Simulation summary

We ran PBE+D3(BJ) on NbWS4 (P-3m1) (-2.25% biaxial strain in the (0001) plane) and found that its strain perpendicular to the (0001) plane is 0.671 %.
When hexagonal SbVSe₄ (P-6m2, hexagonal) (biaxially strained by -1% in the (0001) plane) is calculated with PBE+D3(BJ), the strain perpendicular to the (0001) plane is 0.621 %.